C8H4N2S2 in P2_1/c, monoclinic by r2SCAN+rVV10 => sulfur 3p occupation number per atom 3.8, barycentre of the filled part of the S 3p band referenced to the valence band edge Ev -3.64 eV